Calculated properties

Crystal & Symmetry & System & Method & Remark & Result \\
\hline
Y₂RuNi₃Ga₄ & P4̄m2 & neutral nickel vacancy (4-fold site), 30-atom supercell & r2SCAN & - & electronic density of states near the Fermi level (within about 0.4 eV) 0.600 states/eV per atom \\
CaZn₂ & P6₃/mmc & aluminum atom occupying a zinc lattice site (6-fold site), 1-in-24 replacement & PBEsol & - & electronic density of states near the Fermi level (within about 0.4 eV) 0.448 states/eV per atom \\
Ba₂AgZn₃In₄ & P4̄m2 & neutral barium on the indium site (site 2 of 3), 30-atom supercell & PBEsol & - & electronic density of states near the Fermi level (within about 0.4 eV) 0.541 states/eV per atom \\
Ni₅Co₅Cu & Cm & - & PBEsol & - & electronic density of states near the Fermi level (within about 0.4 eV) 1.106 states/eV per atom; spin polarization around the Fermi energy -63.86 %; max. atomic spin moment ms 1.704 Bohr magnetons; excess enthalpy over a mechanical mixture of C2/m Ni₅Cu₆ and C2/m Ni₅Co₆ 21.54 meV/atom \\
V6MnIn & Pm-3 & neutral V vacancy, 32-atom cell & PBEsol & - & electronic density of states near the Fermi level (within about 0.4 eV) 1.084 states/eV per atom \\
W₄C₃Si & P6₃/mmc & indium atom occupying a silicon lattice site, 25% In doping & MS2 & - & electronic density of states near the Fermi level (within about 0.4 eV) 0.490 states/eV per atom \\
ScPd2Ni & P4/mmm & neutral Sc vacancy, 32-atom cell & HSE06 & doubtful: the cells may be in different spin or electronic states, so their differences needn't come from the stated change & electronic density of states near the Fermi level (within about 0.4 eV) 0.212 states/eV per atom; spin polarization around the Fermi energy -27.48 %; net spin magnetic moment per cell 7.219 Bohr magnetons; max. atomic spin moment ms 0.965 Bohr magnetons \\
ZrMoS2Te2 & P3m1 & - & LDA & - & electronic density of states near the Fermi level (within about 0.4 eV) 0.452 states/eV per atom \\
Ti4InGeN2 & P-6m2 & S substituting for N, 1 in 8 & LDA & - & electronic density of states near the Fermi level (within about 0.4 eV) 0.608 states/eV per atom \\
211 MAX phase Ti₂AlC & - & tungsten atom occupying a titanium lattice site, 1-in-16 replacement & HSEsol & - & electronic density of states near the Fermi level (within about 0.4 eV) 0.286 states/eV per atom \\
Mo₂GaC MAX phase & - & - & vdW-DF3-opt2 & - & electronic density of states near the Fermi level (within about 0.4 eV) 0.597 states/eV per atom \\
NbCo₃C₄ & Pm3̄m & - & HSE06 & - & electronic density of states near the Fermi level (within about 0.4 eV) 0.310 states/eV per atom; polycrystalline shear modulus in the Voigt-Reuss-Hill approximation 160.7 GPa; Young's modulus E in the Hill approximation 406.8 GPa; Voigt-Reuss-Hill Poisson ratio ν_VRH 0.266; polycrystalline longitudinal elastic wave velocity vl 8.212 km s⁻¹; polycrystalline shear wave velocity 4.639 km s⁻¹ \\
AuAg₄In & P1̄ & - & r2SCAN & - & electronic density of states near the Fermi level (within about 0.4 eV) 0.282 states/eV per atom \\
Y₃LuCu₄C₄ & I4̄2m & - & PBEsol & - & electronic density of states near the Fermi level (within about 0.4 eV) 0.366 states/eV per atom; excess enthalpy over a mechanical mixture of P42/mmc YCuC and P42/mmc LuCuC 0.904 meV/atom \\
La₄As₂SbBi & P2/m & - & HSE06 & doubtful: the average over energy may be far from the value at the Fermi level itself, and can even change the other way & electronic density of states near the Fermi level (within about 0.4 eV) 0.095 states/eV per atom \\
MoVSe4 & Pmma & - & r2SCAN+rVV10 & - & electronic density of states near the Fermi level (within about 0.4 eV) 0.391 states/eV per atom; spin polarization around the Fermi energy -22.36 %; max. atomic spin moment ms 0.855 Bohr magnetons \\
Nb₅Mo₄Al & P4/mmm & - & PBEsol & - & electronic density of states near the Fermi level (within about 0.4 eV) 0.677 states/eV per atom \\
Mg11ZnSc & C2/m & - & HSE06 & - & electronic density of states near the Fermi level (within about 0.4 eV) 0.351 states/eV per atom \\
Nb5Mo3 & P4/mmm & - & r2SCAN & - & electronic density of states near the Fermi level (within about 0.4 eV) 0.864 states/eV per atom \\
ordered Ge₁.₅Si₃.₅C & Cm & - & TM & - & electronic density of states near the Fermi level (within about 0.4 eV) 0.073 states/eV per atom \\
La₄Rh₃ & I4̄3d & - & r2SCAN & doubtful: the average over energy may be far from the value at the Fermi level itself, and can even change the other way & electronic density of states near the Fermi level (within about 0.4 eV) 0.554 states/eV per atom \\
La₅InTe₄ & I4/m & neutral lanthanum vacancy (next to 1 In and 5 Te), 30-atom supercell & PBEsol & - & electronic density of states near the Fermi level (within about 0.4 eV) 0.557 states/eV per atom \\
V3Mo5 & P4/mmm & Ti substituting for V (site 1 of 2), 1 in 12 & HSE06 & - & electronic density of states near the Fermi level (within about 0.4 eV) 0.511 states/eV per atom \\
Cd₃SnSe₄ & P4/mmm & neutral tin on the cadmium site (site 2 of 2), 32-atom supercell & BEEF-vdW & - & electronic density of states near the Fermi level (within about 0.4 eV) 0.176 states/eV per atom \\
Hf3Nb3TiC7 & Cm & neutral C interstitial, 42-atom cell & PBEsol & - & electronic density of states near the Fermi level (within about 0.4 eV) 0.262 states/eV per atom \\
Pt₃TeS₂Se₃ & Cm & neutral sulfur vacancy (site 2 of 2), 27-atom supercell & HSE06+D3(BJ) & - & electronic density of states near the Fermi level (within about 0.4 eV) 0.205 states/eV per atom \\
TiRh₂ & Pnma & - & LDA & - & electronic density of states near the Fermi level (within about 0.4 eV) 0.613 states/eV per atom \\
AlB2-type titanium diboride & - & - & r2SCAN+SOC & - & electronic density of states near the Fermi level (within about 0.4 eV) 0.134 states/eV per atom \\
MgRuFeP2 & I-4m2 & neutral Fe-on-Mg antisite, 25-atom cell & LAK & doubtful & electronic density of states near the Fermi level (within about 0.4 eV) 0.462 states/eV per atom; spin polarization around the Fermi energy -12.21 %; net spin magnetic moment per cell 5.858 Bohr magnetons; max. atomic spin moment ms 3.361 Bohr magnetons \\
Hf₂CSb & P6₃/mmc & neutral carbon vacancy, 32-atom supercell & rev-vdW-DF2 & - & electronic density of states near the Fermi level (within about 0.4 eV) 0.489 states/eV per atom \\
Ta₂TiW₃Mo₁₀ & Pmmm & - & MS1 & - & electronic density of states near the Fermi level (within about 0.4 eV) 0.484 states/eV per atom \\
PtSnNb₂S₈ & - & neutral platinum on the niobium site (site 2 of 2) in a sheet, 36-atom supercell & optB88-vdW & - & electronic density of states near the Fermi level (within about 0.4 eV) 0.270 states/eV per atom \\